Simulation summary

According to DFT-r2SCAN, Ti3Cu4Al2 (space group P-3m1) has a density of states within about 0.4 eV of the Fermi level of 0.429 states/eV per atom, a spin polarisation near the Fermi level of 2.72 % and a largest spin moment on one atom of 0.798 μB.
At the MN15-L level, a neutral vacant Zn site (next to 6 Al and 3 Mg) in MgZnAl (space group P31m) (27 atoms per supercell) shows a density of states within about 0.4 eV of the Fermi level of 0.359 states/eV per atom.
At the DFT-r2SCAN level, an I-for-S substitution in Hf2S (space group P63/mmc) (substitution level 1/8) shows a density of states within about 0.4 eV of the Fermi level of 0.487 states/eV per atom.
At the DFT-r2SCAN level, a Pd-for-Pt substitution in PtZn3 (space group I4/mmm) (substitution level 1/9) shows a density of states within about 0.4 eV of the Fermi level of 0.217 states/eV per atom.